| formula | space group | case | method | computed E_gap [eV] |
|---|---|---|---|---|
| Al5P2Sb3(100) surface | Imm2 | t_film = 6.2 Å | sX-LDA | 0.38 |
| PdAuIn4(101) surface | P4/mmm | t_film = 3.7 Å | HISS | 0.00 |
| Ba6Au3As2P | Immm | - | HSE | 0.97 |
| Zr8N2O | C2/m | - | HSE | 0.00 |
| CsPbAs(010) surface | R3m | t_film = 6.5 Å | HISS | 0.91 |
| MgAg2GeS4(100) surface | I-4 | t_film = 8.5 Å | HSE | 2.40 |
| Ta3Nb5Si6 | Amm2 | - | GGA-PBEsol | 0.00 |
| Pt3S2Se2Te2(001) surface | C2/m | t_film = 17.4 Å | HSE | 0.00 |
| MoInO4 | P21/c | - | HSE | 0.81 |
| HfNi3Zn2(10-10) surface | P-3m1 | t_film = 3.6 Å | GGA-PBEsol | 0.00 |
| LaYRu2Pb2Si2 | P-1 | - | HSEsol | 0.00 |
| CoAu5 | P4/mmm | - | HSE | 0.00 |